First-principles data

Crystal & System & Functional & Remark & E_barrier for adlayer penetration, from the gas phase [eV] \\
\hline
adsorbed Al(CH3)3 on Mo(321) with preadsorbed N(CH3)2 at 3.6 per nm² & 1.11 nm² surface supercell & optB88-vdW//rev-vdW-DF2 & a rough estimate, and no saddle & 0.43 \\
SiH3CH3 adsorbed on Br-precovered (7.4 nm⁻²) Si-terminated Mo3Si(110) & 1.35 nm² surface supercell & r²SCAN+rVV10//rev-vdW-DF2 & a rough estimate, and no saddle & 0.74 \\
TiCl4 on the Si-terminated (111) facet of TiSi2 (C54 structure) after preadsorption of 8.8 CH3 per nm² & 1.36 nm² surface supercell & rev-vdW-DF2 & may include a further rebuilding of the surface; a rough estimate, and no saddle; the path's top lies elsewhere & 0.75 \\
Rh(CH2CHCH2)(CO)2 adsorbed on Si-terminated MnP-type RhSi(011) (axes b < a < c) precovered with 7.6 CH3 per nm² & 1.58 nm² surface supercell & rev-vdW-DF2 & the search may have missed a lower arrangement of the layer; a rough estimate, and no saddle; the path's top lies elsewhere & 0.53 \\